Calculated properties

| Formula | Case | Theory | Remark | Result |
|---|---|---|---|---|
| the gas-phase dissociation In(dmp) → In + dmp | dmp: 3-dimethylaminopropyl | CCSD(T)//ωB97X-D3(BJ) | not checked against measurements | bond strength (BDE, 0 K) 2.53 eV |
| the gas-phase dissociation RuO2Cl2 → RuOCl2 + O | - | B2GP-PLYP-D3(BJ)//ωB97X-D3(BJ) | not checked against measurements; a ground state's spin is unsure | bond strength (BDE, 0 K) 4.15 eV |
| reaction RuOF4(g) + 1/2 CH3CH(CH3)OH(g) → Ru(s) + 3/2 CF2O(g) + 3/2 H2(g) + HF(g) | - | rev-vdW-DF2 | this method missed its lab check, putting depositions too far uphill | reaction energy without zero-point or thermal corrections -1.65 eV; reaction free energy at 200 °C with each gas at 1 bar -3.51 eV; reaction free energy at 300 °C with each gas at 1 bar -3.82 eV; reaction free energy at 400 °C with each gas at 1 bar -4.14 eV |
| a-InZnO (In:Zn = 1:3) | Zn atom (neighbours O at 1.95, 1.97 and 2.03 Å; H at 1.64 Å; nearest metal Zn at 2.82 Å; 1.64 Å from the defect) at an O vacancy holding one H (charge -1; as H on metal; the missing O was bonded to 2 In and 2 Zn; nearest metals Zn at 1.8 Å, In at 2.0 Å, In at 2.3 Å, Zn at 2.4 Å and Zn at 3.3 Å) | r²SCAN ΔSCF | not checked against measurements; a learned potential made the glass; it may ionize in a larger cell; metals trap two of the electrons, and in HSE06 such forms are almost never as stable as charge +1; without the cell's charged background, about 0.2 eV higher per unit of positive charge | ΔEB(Zn 2p) with respect to the pristine-film Zn average 0.36 eV |